Computed values

Crystal; System; Theory; Remark; Result
diffusion of the B interstitial or interstitialcy along the Σ3 (112)[1-10] symmetric tilt grain boundary in diamond-cubic Si; charge 0; DFT-PBEsol; "not checked against measurements; a filled level lies in the conduction band, so the defect's own charge may not be the cell's"; segregation energy relative to the same defect in bulk Si (negative = favorable) -0.76 eV
HCOOH* → HCOO* + H* on Mo(321) precovered with 7.2 Cl/nm²; periodic surface cell of 1.11 square nanometres; rev-vdW-DF2; -; "TS O···H distance (bond cleavage) 1.24 angstrom; magnitude of the imaginary vibrational wavenumber at the saddle point, slab kept rigid 1117 cm^-1; net adsorbate charge at the transition state from Bader analysis -0.37 e; ZPVE correction to the forward barrier height -0.14 eV"